Computed values

Formula & Symmetry & Case & Functional & Remark & Result \\
\hline
ZrPb$_3$Na$_2$S$_6$ & No. 12 & - & r²SCAN shifted to the HSE06 gap & - & refractive index along the b axis at 589 nm 3.05; refractive index n at 9° from [100] (λ = 589 nm) 3.10; refractive index at 589 nm for light polarized nearly perpendicular to the ab plane 3.47 \\
Na6AtBr5 & C2/m & - & r²SCAN+SOC & - & spin splitting of the valence band 0.00 meV; spin-splitting coefficient α$_{VB}$ 0.00 eV Å; conduction band spin-splitting energy 0.00 meV; spin-splitting coefficient α for conduction electrons 0.00 eV Å \\
Cr$_2$Ca$_2$N$_3$ & No. 12 & - & DFT-r2SCAN & metallic, and in good metals electrons carry most of the heat & B/G 1.73; longitudinal speed of sound 7.10 km s⁻¹; speed of sound (transverse waves) 4.06 km s⁻¹; Debye sound velocity v$_D$ 4.51 km s⁻¹; Debye temperature (Θ$_D$) 567 K; minimal lattice thermal conductivity (k$_{min}$) 1.5 W m⁻¹ K⁻¹ \\
TiNaSbO$_5$ & No. 15 & - & DFT-r2SCAN & - & r2SCAN-calculated gap in the absence of spin-orbit effects 3.33 eV \\
VAu2Zn & P4/mmm & - & DFT-r2SCAN & - & modulus of rigidity 48.0 GPa; Young's modulus 129 GPa; Poisson coefficient 0.34; theoretical density 13.3 g/cm3; bulk modulus B 138 GPa; Ranganathan–Ostoja-Starzewski anisotropy index 1.1 \\
TaNb12Sb3 & Pmmm & 121Sb Mössbauer spectrum & DFT-r2SCAN & - & mean IS (vs. InSb) 3.14 mm/s \\
Cd2KRb2Cl7 & I4/mmm & - & r²SCAN+rVV10 & - & Cl 3p electron count per atom (filled states) 5.7; occupied Cl 3p band centre relative to the VBM -1.26 eV \\
Ca$_2$AsPO$_7$ & No. 8 & - & r²SCAN+SOC & - & spin splitting of the valence band 0.00 meV; conduction band spin-splitting energy 0.00 meV \\